- trigonal MnScInAlO6 (space group P3m1): r2SCAN volume 10.9 Å³ per atom
- monoclinic Ta2W2O9 (tantalum tungsten oxide) (space group C2/m): r²SCAN+U maximum local magnetic moment 0.87 μB, magnetization 0.00 T, energy advantage of parallel spin alignment over the best alternative arrangement -17 meV per magnetic atom
- orthorhombic Zr2GeO2 (space group Pmma): r2SCAN formation enthalpy -2.54 eV atom⁻¹
- orthorhombic Ti2O3 (titanium oxide) (space group Immm): HSE06 magnetic moment 0.00 μ_B/atom
- orthorhombic Zn3SnO5 (zinc tin oxide) (space group Pmn2_1): r²SCAN+rVV10 calculated density 6.26 g/cm3, energy above the convex hull of competing phases 14 meV atom⁻¹, cohesive energy (E_coh) 4.28 eV atom⁻¹
- triclinic SiSe (space group P-1): r²SCAN+rVV10 formation enthalpy -0.35 eV atom⁻¹
- NiTi6N7 (space group R-3): PBEsol+DMFT at 600 K with a fixed double counting magnetic-ion contribution to the states at the poorer edge of the DMFT gap (0 if there is no gap or a wide band sets it) 0.00 %
- antiperovskite Co3ZnC: PBEsol maximum local magnetic moment 0.35 μB, magnetization 0.24 T, absolute value of the spin polarization at E_F 63 %, energy advantage of parallel spin alignment over the best alternative arrangement 9 meV per magnetic atom
- monoclinic Mg3Mo2O6 (magnesium molybdenum oxide) (space group C2/m): r²SCAN+U bulk elastic modulus 148 GPa
- triclinic Sn3Te2S10 (space group P-1): r²SCAN+rVV10 formation enthalpy -0.27 eV atom⁻¹
- LiHgO (space group I4/mmm), (101) surface: r2SCAN VBM depth below vacuum 5.54 eV
- CsRb2NaGe2Si2 (space group Pnma): r2SCAN formation enthalpy -0.20 eV atom⁻¹
- monoclinic MnAlSi2 (manganese aluminum silicide) (space group C2/m): r2SCAN (remark: the magnetic order is undecided) maximum local magnetic moment 2.00 μB, magnetization 0.33 T, absolute value of the spin polarization at E_F 21 %, energy advantage of parallel spin alignment over the best alternative arrangement 0.0 meV per magnetic atom
- orthorhombic MgBeO2 (magnesium beryllium oxide) (space group Pmn2_1): r2SCAN volume 8.2 Å³ per atom
- monoclinic BeCN2 (space group Cc): r2SCAN rigidity modulus 154 GPa, E-modulus 372 GPa
- monoclinic OsNbO4 (osmium niobium oxide) (space group P2_1): r2SCAN magnetic moment 0.00 μ_B/atom
- orthorhombic Rb2AgO(NO3) (space group Pmm2): r2SCAN magnetic moment 0.00 μ_B/atom
- tetragonal Pa2CoC2 (protactinium cobalt carbide) (space group I4/mmm): r2SCAN magnetic moment 0.00 μ_B/atom
- rhombohedral Na2Hg3Ge2 (sodium mercury germanide) (space group R-3m), (11-20) surface plane: r2SCAN VBM depth below vacuum 4.05 eV
- KNaRu2O6 (space group P4/mmm), (211) surface: r2SCAN surface energy σ 0.93 J/m²
- hexagonal Ni4AlAs3 (nickel aluminum arsenide) (space group P-6m2): r2SCAN formation enthalpy -0.33 eV atom⁻¹
- rhombohedral CuFeO2 (copper iron oxide) (space group R-3): r²SCAN+U formation enthalpy -1.10 eV atom⁻¹; vs experiment: CuFeO2 (R-3m): formation enthalpy -127.3 kcal/mol (single crystal, 298 K)
- tetragonal MoReO6 (molybdenum rhenium oxide) (space group P4/nmm): r²SCAN+U magnetic moment 0.00 μ_B/atom
- BaCuFeO3 (space group Cmce): r²SCAN+U maximum local magnetic moment 3.67 μB, magnetization 0.00 T, energy advantage of parallel spin alignment over the best alternative arrangement -118 meV per magnetic atom
- hexagonal Fe-Ru-Ag compound Fe3Ru3Ag (space group P6/mmm): r2SCAN maximum local magnetic moment 2.89 μB, magnetization 0.00 T, absolute value of the spin polarization at E_F 0.00 %, energy advantage of parallel spin alignment over the best alternative arrangement -16 meV per magnetic atom
- tetragonal LiMnF4 (lithium manganese fluoride) (space group I4_1md): r²SCAN+U (remark: not an altermagnet) current spin polarization along the optimal direction 0.00 %, largest altermagnetic splitting between spin-up and spin-down bands 0.00 eV, mean altermagnetic spin-splitting energy ⟨ΔE⟩ 0.000 eV
- triclinic BiWO4 (bismuth tungsten oxide) (space group P-1): r²SCAN+U calculated density 9.38 g/cm3
- Ti3MoN5 (space group Cmcm): r2SCAN volume 10.3 Å³ per atom
- monoclinic Lu2TeO6 (space group P2/c), spin-unpolarized: r2SCAN formation enthalpy -2.73 eV atom⁻¹
- monoclinic MoOCl2 (space group C2/m), (100) surface plane: r²SCAN+rVV10 surface energy σ 0.13 J/m²
- trigonal GaCrMoTe4 (gallium chromium molybdenum telluride) (space group P3): r²SCAN+rVV10 (remark: the magnetic order is undecided) maximum local magnetic moment 3.64 μB, magnetization 0.20 T, absolute value of the spin polarization at E_F 53 %, energy advantage of parallel spin alignment over the best alternative arrangement 0.0 meV per magnetic atom
- orthorhombic Fe-Ga-Al compound Fe6GaAl5 (space group Cmmm), (010) surface plane: r2SCAN surface energy σ 1.81 J/m²